DFT results

DFT-r2SCAN run on Ba₂EuReO₆ (I4/m, No. 87) finished: Re NQCC (absolute value) = 58.0 MHz, highest zero-field quadrupole resonance frequency of the Re nuclei = 17.4 MHz
DFT-r2SCAN run on MgPd₅Sb (P4/mmm, No. 123) finished: Sb NQCC (absolute value) = 49.4 MHz, highest zero-field quadrupole resonance frequency of the Sb nuclei = 14.8 MHz